Simulation summary

| Compound | System | Functional | Remark | Result |
|---|---|---|---|---|
| self-trapped-hole peroxide state (q = +2) in low-density amorphous InGaZnO4 (ρ = 4.75 g/cm³) | charge +2, as a peroxide ion, with O bonded to Zn at 2.03 Å, Ga at 2.05 Å, In at 2.27 Å, and O bonded to Zn at 1.98 Å, In at 2.46 Å | r²SCAN | a learned potential made the glass; the holes would rather be in the valence band | d_O–O 1.503 Å; highest harmonic wavenumber of the defect with the host atoms frozen 831 cm⁻¹; Bader charge averaged over those O atoms -0.71 e |
| β-Ga2O3 (010), clean surface | reaction Ga* + NbCl5(g) → [1 Nb in Ga's place, with 2 Cl adsorbed]* + GaCl3(g) at a top Ga atom (originally bonded to 3 O), 1.37 nm² cell | rev-vdW-DF2//r²SCAN+rVV10 | not checked against measurements; the surface is metastable, as it has a lower form | energy of reaction for the conversion -4.09 eV |
| gas-phase dissociation TiCl4(SMe2) → TiCl4 + Me2S | - | PBE0-D3(BJ)//ωB97X-D3(BJ) | not checked against measurements | bond strength (BDE, 0 K) 0.57 eV |
| Al on Sn's site in free-standing monolayer 1T-SnS2 | - | dielectric-dependent range-separated hybrid r²SCAN | the defect holds the carrier little better than the perfect sheet does; such values missed their lab check | (+2/+1) double donor level above the valence band 0.55 eV; (+2/+1) double donor level below the conduction band 3.03 eV; (+2/+1) transition level referenced to vacuum -7.47 eV |
| polar orthorhombic (Pca21) HfO2 with Sc on 3.12% of the cation sites and Ta on 3.12% of the cation sites | stress-free, one quasi-random Hf30ScTaO64 cell | r²SCAN | not checked against measurements | unit-cell dimension a 5.243 Å; lattice constant b 5.024 Å; c-axis lattice constant 5.055 Å |
| bare ruthenium(0001) | reaction RuO4 → RuO3* + O* at a full inhibitor layer of thiophene (bound by thiophene → C4H4S*; 2.5 per nm²), 1.57 nm² cell | r²SCAN+rVV10 | an unconfirmed saddle | q_Bader of the reacting O atom at the transition state -0.92 e |
| dimer-reconstructed (100) face of Si0.5Ge0.5 with OH bound to each dimer's silicon atom and H to its germanium partner, alternating sides along the row | etch step (*Ge)2(*GeH)Si(OH) + HBr(g) → (*Ge)2(*GeH)SiBr + H2O(g) (HBr replacing OH), at the Si that starts bonded to O at 1.66, Ge at 2.39, Ge at 2.39 and Ge at 2.46 Å, whose 1.66 Å bond breaks, 1.22 nm² cell | r²SCAN+rVV10 | one random arrangement of the alloy | bond length d_Si–Br in the product for the bond formed in the reaction 2.25 Å |
| non-crystalline In–Ga–Zn oxide with [In]:[Ga]:[Zn] = 5:1:3 | O atom (of a hydroxyl; neighbours Zn at 2.04 Å (which has 4 O), In at 2.17 Å (5 O), In at 2.25 Å (6 O); H at 1.006 Å; 1.01 Å from the defect) at interstitial H (charge -1; as a hydroxyl; nearest metals Zn at 2.7 Å, In at 2.8 Å, In at 2.8 Å, In at 2.8 Å and Zn at 2.9 Å) | LAK on r²SCAN geometries | such values missed their lab check; a learned potential made the glass; it may ionize in a larger cell; metals trap two of the electrons, and in HSE06 such forms are almost never as stable as charge +1; includes a lasting rearrangement of the glass | ¹⁷O NMR quadrupolar coupling parameter C_Q -4.59 MHz; EFG asymmetry parameter η 0.48 |
| gaseous silicon tetrachloride (SiCl4) | Cl atom (bonded to Si; one of 4 alike), isolated molecule | r²SCAN ΔSCF on r²SCAN+rVV10 geometries | - | E_B(Cl 2p3/2) (E_vac = 0, calibrated to one experimental line) 206.72 eV; Cl 2p3/2 BE shift (reference: Cl attached to H in HCl vapor) -0.67 eV; initial-state contribution to the chlorine 2p3/2 chemical shift from chlorine bonded to hydrogen in HCl vapour 0.42 eV; core-hole screening part of the Cl 2p3/2 CLS relative to Cl bonded to H in an isolated HCl molecule -1.09 eV |
| Ir(111)-(2×2) with 0.25 ML of O in fcc sites | F atom (bonded to Ir of the surface; F-surface Ir 1.94 Å) of reacted NF3 (split into NO (with O from the slab, with no bond to the surface) and 3 × F (on Ir)), coverage 0.98 per nm² | r²SCAN on r²SCAN+rVV10 geometries | other products may be lower | Bader charge on F in the ground state -0.56 e; F Bader charge (core-hole state, incl. hole charge) 0.01 e; change in adsorbate Bader electron population from the ground state to the core-hole state (overestimates electron transfer) 0.48 |
| antipolar Pbca HfO2 co-doped with 6.25% Nb on the cation sublattice and 3.12% N on the anion sublattice | stress-free, one quasi-random Hf30Nb2O62N2 cell | HSE06 on r²SCAN+rVV10 geometries | not checked against measurements | calculated band gap E_g (counting any defect levels) 4.33 eV |
| the gas-phase reaction CuCp(thf) → CuCp + THF | thf: tetrahydrofuran | ωB97M(2)//PBE0-D3(BJ) | this method missed its lab check | reaction enthalpy for bond cleavage at 298 K 115.7 kJ/mol |